formula  symmetry  system  functional  remark  surface energy [J/m²]
rhombohedral alite (tricalcium silicate)  -  (01-12) slab  DFT-r2SCAN  -  1.26
CuAl3O2N2  P-3m1  (01-12) surface  r2SCAN+rVV10  -  1.57
Sc5Se4  R-3m  (01-12) surface  DFT-PBEsol  -  0.97
SnMgAsP  I2_12_12_1, #24  (103) slab  r2SCAN+rVV10  may be polar  0.92
Ta2Ca2O6F  Fd-3m, #227  (331) slab  r2SCAN+rVV10  -  0.97
Cs7Cu7O16  Cmcm, #63  (001) slab  r2SCAN+U  may be polar  0.36
SrAuAl4  Cmcm  (131) surface  DFT-r2SCAN  -  0.88
CoFe18Ho5As12  P-62m, #189  (10-10) slab  DFT-r2SCAN  -  1.26